Within r2SCAN+U, Ca₂AgCoF₈ [Cmmm, orthorhombic] is found to have a d ln μ/d ln V of the magnetic moment μ of -0.03 and a bulk modulus of 72.6 GPa.

VNiRuGe [I4̄m2, tetragonal] was studied in r2SCAN meta-GGA, where its d ln μ/d ln V of the magnetic moment μ equals 1.26 and its bulk modulus equals 231 GPa.

Within r2SCAN meta-GGA, MnRhGe [Ima2, orthorhombic] is found to have a d ln μ/d ln V of the magnetic moment μ of 0.41 and a bulk modulus of 153 GPa.

BaAgF₆ [R3̄m, rhombohedral] was studied in r2SCAN meta-GGA, where its d ln μ/d ln V of the magnetic moment μ equals 0.03 and its bulk modulus equals 55.6 GPa.

Within r2SCAN meta-GGA, Y₅CoAg₄ [P4/mmm, tetragonal] is found to have a d ln μ/d ln V of the magnetic moment μ of 0.90 and a bulk modulus of 71.8 GPa.

Within r2SCAN meta-GGA, Co₃NiAs₄ [Pm, monoclinic] is found to have a d ln μ/d ln V of the magnetic moment μ of 2.31 and a bulk modulus of 150 GPa.

Cr₄SnSe₈ [R3̄m, rhombohedral] was studied in r2SCAN meta-GGA, where its d ln μ/d ln V of the magnetic moment μ equals 0.23 and its bulk modulus equals 38.9 GPa.

Co6Al5Ge [Cmmm] was studied in r2SCAN meta-GGA, where its d ln μ/d ln V of the magnetic moment μ equals 2.14 and its bulk modulus equals 186 GPa.

AgV₄Te₈ [F4̄3m, cubic] was studied in r2SCAN+rVV10, where its d ln μ/d ln V of the magnetic moment μ equals 0.53 and its bulk modulus equals 51.8 GPa.

Within r2SCAN meta-GGA, Fe3Co8Ga5 [R-3m] is found to have a d ln μ/d ln V of the magnetic moment μ of 0.81 and a bulk modulus of 190 GPa.

Within r2SCAN meta-GGA, Mn₂O₂Se [I4/mmm, tetragonal] is found to have a d ln μ/d ln V of the magnetic moment μ of 0.26 and a bulk modulus of 102 GPa.

Within r2SCAN+rVV10, Y₆WBi₂ [P6̄2m, hexagonal] is found to have a d ln μ/d ln V of the magnetic moment μ of 6.90 and a bulk modulus of 60.7 GPa.

MgFeRh₁₄ [P4/mmm, tetragonal] was studied in r2SCAN meta-GGA, where its d ln μ/d ln V of the magnetic moment μ equals 0.74 and its bulk modulus equals 246 GPa.

Within r2SCAN meta-GGA, MnPd₅Sn [P4/mmm, tetragonal] is found to have a d ln μ/d ln V of the magnetic moment μ of 0.20 and a bulk modulus of 144 GPa.

FeB2 [P63/mmc] was studied in r2SCAN meta-GGA, where its d ln μ/d ln V of the magnetic moment μ equals 4.21 and its bulk modulus equals 258 GPa.

CeTiO₃Br [C2/m, monoclinic] was studied in r2SCAN+U, where its d ln μ/d ln V of the magnetic moment μ equals 0.03 and its bulk modulus equals 61.6 GPa.

TbCoGa [Pnma] was studied in r2SCAN meta-GGA (remark: 4f moments left out), where its d ln μ/d ln V of the magnetic moment μ equals 4.36 and its bulk modulus equals 80.2 GPa.

Fe2N [P-1] was studied in r2SCAN meta-GGA, where its d ln μ/d ln V of the magnetic moment μ equals 0.75 and its bulk modulus equals 169 GPa. Experimentally, Fe2N (ζ, Pbcn) has a bulk modulus of 162 GPa.

CaFeRuAs₂ [I4̄m2, tetragonal] was studied in r2SCAN meta-GGA, where its d ln μ/d ln V of the magnetic moment μ equals 0.38 and its bulk modulus equals 76.7 GPa.

V₅IrPt₄ [P4/mmm, tetragonal] was studied in r2SCAN meta-GGA, where its d ln μ/d ln V of the magnetic moment μ equals 5.51 and its bulk modulus equals 226 GPa.

Ta2Co3Ge [P63/mmc] was studied in r2SCAN meta-GGA, where its d ln μ/d ln V of the magnetic moment μ equals 10.7 and its bulk modulus equals 218 GPa.

Within r2SCAN+U, GeMoO₂ [P2/c, monoclinic] is found to have a d ln μ/d ln V of the magnetic moment μ of 0.67 and a bulk modulus of 93.7 GPa.

Within r2SCAN meta-GGA, BaNi₅Sn₂ [Immm, orthorhombic] is found to have a d ln μ/d ln V of the magnetic moment μ of 21.3 and a bulk modulus of 93.2 GPa.

epsilon-Mn₄N was studied in r2SCAN meta-GGA, where its d ln μ/d ln V of the magnetic moment μ equals 0.61 and its bulk modulus equals 129 GPa.

Within r2SCAN meta-GGA, YCoNi [Imma, orthorhombic] is found to have a d ln μ/d ln V of the magnetic moment μ of 1.91 and a bulk modulus of 111 GPa.

Within r2SCAN meta-GGA, Ti₅ZnGa₃ [P6₃/mcm, hexagonal] is found to have a d ln μ/d ln V of the magnetic moment μ of 3.60 and a bulk modulus of 123 GPa.

Within r2SCAN meta-GGA, MgHfCoRh [F4̄3m, cubic] is found to have a d ln μ/d ln V of the magnetic moment μ of 2.97 and a bulk modulus of 137 GPa.

MgFeGe [P4/nmm] was studied in r2SCAN meta-GGA, where its d ln μ/d ln V of the magnetic moment μ equals 0.69 and its bulk modulus equals 87.3 GPa.

Within r2SCAN meta-GGA, CrMnRu₂ [Amm2, orthorhombic] is found to have a d ln μ/d ln V of the magnetic moment μ of 1.63 and a bulk modulus of 181 GPa.

Within r2SCAN meta-GGA, Sc2MnInC [P4/mmm] is found to have a d ln μ/d ln V of the magnetic moment μ of 0.71 and a bulk modulus of 102 GPa.

Within r2SCAN meta-GGA, BaSrCa [Fmm2, orthorhombic] is found to have a d ln μ/d ln V of the magnetic moment μ of 0.09 and a bulk modulus of 11.5 GPa.

Within r2SCAN meta-GGA, BiNiSe [Pmn2₁, orthorhombic] is found to have a d ln μ/d ln V of the magnetic moment μ of 6.93 and a bulk modulus of 83.3 GPa.